Calculated properties

* Pd2Pt (P-3m1), (01-11) surface: r2SCAN+rVV10 WF 5.48 eV
* Zr₂CN(101) (C2/m, no. 12): r²SCAN WF 2.62 eV
* PtZn3 (Pm-3m), (221) surface: r²SCAN WF 4.49 eV
* FePd₄(121) (I4/m, no. 87): r²SCAN WF 4.91 eV
* AgZn₃(101̄0) (P6₃/mmc, no. 194): r²SCAN WF 4.25 eV
* Pt₂B(110) (Pnnm, no. 58): r²SCAN WF 5.00 eV
* Mg₂Au(112̄1) (P6₂22, no. 180): r²SCAN WF 3.89 eV
* Hf₂AlSi₂(110) (Immm, no. 71): r²SCAN WF 4.31 eV